the Mg (0001) [P63/mmc]/BaS (100) [Fm-3m] interface was studied in r²SCAN+rVV10, where its shortest distance across equals 2.61 Å and its interface dipole equals 1.51 eV. the C (111) [Fd-3m]/Ge (111) [Fd-3m] interface, fit 2 was studied in r²SCAN+rVV10, where its shortest distance across equals 2.04 Å. the Au (110) [Fm-3m]/K2S3 (100) [Cmc21] interface, fit 2 was studied in r²SCAN+rVV10, where its shortest distance across equals 2.40 Å and its interface dipole equals 0.695 eV. Within r²SCAN+rVV10, the Nd (0001) [P63/mmc]/ZnO (0001)A [P63mc] interface is found to have a shortest distance across of 2.26 Å and an interface dipole of -0.580 eV. the TiTe2 (0001) [P-3m1]/BeS (110) [F-43m] interface was studied in r²SCAN+rVV10, where its shortest distance across equals 3.56 Å and its interface dipole equals 0.0615 eV. Within r²SCAN+rVV10, Fm-3m Rh(110) on Fd-3m La2Zr2O7(110) is found to have a shortest distance across of 2.01 Å and an interface dipole of 1.16 eV. Within r²SCAN+rVV10, the DyH2 (111) [Fm-3m]/AgGaTe2 (101) [I-42d] interface is found to have a shortest distance across of 2.73 Å and an interface dipole of -1.37 eV. Fm-3m Al(100) on P4/nmm BiOBr(001) was studied in r²SCAN+rVV10, where its shortest distance across equals 3.38 Å and its interface dipole equals -0.482 eV. the K2PtS2 (013) [Immm]/GeO2 (10-10) [P3121] interface was studied in r²SCAN+rVV10, where its shortest distance across equals 1.66 Å and its interface dipole equals -1.81 eV. Within r²SCAN+rVV10, the Hf3Ge2 (110) [P4/mbm]/CsS (101) [Immm] interface is found to have a shortest distance across of 2.61 Å and an interface dipole of 3.26 eV. Within r²SCAN+rVV10, the Ta2GaC (0001) [P63/mmc]/SrAs (10-10) [P-62m] interface is found to have a shortest distance across of 2.67 Å and an interface dipole of 2.36 eV. Within r²SCAN+rVV10, the Al (110) [Fm-3m]/AgGaS2 (101) [I-42d] interface is found to have a shortest distance across of 2.29 Å and an interface dipole of -0.551 eV. Within r²SCAN+rVV10, P21/m Pt6Si5(001) on P-3m1 TiS2(0001) is found to have a shortest distance across of 2.35 Å and an interface dipole of -0.612 eV. Within r²SCAN+rVV10, the Ru (0001) [P63/mmc]/NaHoS2 (0001) [R-3m] interface is found to have a shortest distance across of 2.97 Å and an interface dipole of 1.96 eV. the Ag (110) [Fm-3m]/CuBr (110) [F-43m] interface was studied in r²SCAN+rVV10, where its shortest distance across equals 2.68 Å and its interface dipole equals -0.698 eV. Within r²SCAN+rVV10, the La (0001) [P63/mmc]/AlGaN2 (010) [Pmc21] [wurtzite (10-10)] interface is found to have a shortest distance across of 2.53 Å and an interface dipole of -0.762 eV.